First-principles data

We ran DFT-r2SCAN on the (0 1 0) surface plane of CaRh₂Si (space group Pnma, #62) and found that its surface energy is 1.30 J/m².